Task: estimate the rMS-RPBEl result for the VLiF4(100) surface (Cmmm) (9.6 Å thick film).
Answer: mean density of states in a window of roughly ±0.2 eV centred on E_F 0.311 states/eV per atom, spin polarization near the Fermi level 100 % and highest spin magnetic moment among all atomic sites 2.066 Bohr magnetons

Task: estimate the WC result for the (101) surface of PtAu (P4/nmm) (10.6 Å film).
Answer: work function 5.32 eV

Task: estimate the PBEsol result for the AgYSe2(100) surface (P-42_1m) (9.9 Å thick film).
Answer: electron affinity (EA) 4.63 eV

Q: What does r2SCAN give for K_Sr in K2NiF4-type RuSr2O4 (1 of 10 replaced)?
A: The a-axis length is 3.838 angstrom, the lattice constant c is 12.87 angstrom, the average bond length at the dopant site (9 nearest neighbors) is 2.759 angstrom and the relative change in volume per atom is -0.111 %.